[GGA-PBEsol] TiN, fixed ZrN cell: Poisson's ratio ν_H in the Hill approximation = 0.129, speed of sound (longitudinal, polycrystalline) = 6.836 km/s, S-wave velocity of the polycrystalline material = 4.463 km/s, Θ_D (elastic) = 639.5 K; vs measured: unstrained TiN (B1, Fm-3m): Debye temperature = 636 K (calorimetric, computed per mole of metal atoms only, low-temperature specific heat); unstrained TiN (cubic, Fm-3m): Poisson's ratio = 0.19
[GGA-PBE] TaHf2V2N5 [#160], at 4 GPa: unit-cell parameter a = 3.090 angstrom, cell length c = 37.10 angstrom, crystallographic density D_x = 11.53 g cm⁻³, avg. NN distance r_NN = 2.152 angstrom, mean distance d_avg of the 6 nearest atoms from the Hf site = 2.225 angstrom
[GGA-PBEsol] ordered GaSb0.5As0.5 [#115]: V/N = 25.7 Å³ per atom
[GGA-PBEsol] TiIrCoNi [#47]: lowest Γ-point phonon frequency excluding acoustic modes (imaginary reported as negative) = 166.9 1/cm
[r²SCAN] cubic Laves phase YAl2 (remark: without LO-TO splitting): highest phonon wavenumber at q = 0 (without LO–TO splitting) = 392 1/cm
[GGA-PBE] Cd2SeS [Ima2]: formation enthalpy = -0.62 eV per atom
[PBE+U] Mn3NiP4O16 [#6]: V/N = 11.8 Å³ per atom
[vdW-DF-cx] CoN2 [#164]: D(E) averaged from about 0.2 eV below to about 0.2 eV above E_F = 0.820 states/eV per atom, mean carrier speed at the Fermi energy = 3.230 10⁵ m/s